Q: What does vdW-DF2 give for fluorine atom bound to the bare iridium(111) surface (0.98/nm² coverage)?
A: The length of the shortest adsorbate-to-surface F-Ir bond is 2.00 angstrom.